Simulation summary

[rev-vdW-DF2] solid Ti(C4H12AsClN2)(NMe2)Cl3 (C4H12AsClN2 has SMILES CN(C)[As](Cl)N(C)C), molecular solid, P21/c, 4 f.u. per primitive cell (remark: this method missed its lab check on differences between like compounds): zero-point energy contribution to the sublimation enthalpy = -2.9 kJ mol⁻¹
[rev-vdW-DF2] sublimation of 2 mol of solid HgI2 to 1 mol of gaseous Hg2I4, layered, space group I41/amd, Z = 8 per primitive cell (remark: this method missed its lab check on differences between like compounds): zero-point energy contribution to the sublimation enthalpy = -1.3 kJ mol⁻¹
[rev-vdW-DF2] the sublimation 1/2 Cd2(C12H28NP2Se2)2(Me)2(s) → CdC13H31NP2Se2(g) (C12H28NP2Se2 has SMILES CC(C)P(=[Se])(N=P([Se-])(C(C)C)C(C)C)C(C)C), molecular crystal, space group P-1, 1 formula unit per primitive cell (remark: this method missed its lab check on differences between like compounds): zero-point energy contribution to the sublimation enthalpy = -3.0 kJ mol⁻¹
[rev-vdW-DF2] bulk crystalline Pb(C4H10NS)2, C4H10NS written in SMILES as CN(C)CC[S-], molecular crystal, space group P212121, 4 formula units per primitive cell, an ordered model of a disordered crystal (remark: this method missed its lab check on differences between like compounds): zero-point energy contribution to the sublimation enthalpy = -1.8 kJ mol⁻¹